First-principles data

Os2Sb2TeS [P-1, No. 2] (uniaxial strain ε = -2.4% along [010]) was studied in r2SCAN, where its maximum first-shell bond length around osmium equals 2.895 angstrom and its average Poisson strain equals 0.546 %. Ru3OsTe4Se4 [C2/m, No. 12] (uniaxial strain ε = +0.75% along [100]) was studied in r2SCAN, where its maximum first-shell bond length around osmium equals 2.610 angstrom and its average Poisson strain equals -0.197 %. Within r2SCAN, Zr8OsRu [P-1, No. 2] (uniaxial strain ε = +0.8% along [001]) is found to have a maximum first-shell bond length around osmium of 2.833 angstrom and an average Poisson strain of -0.235 %.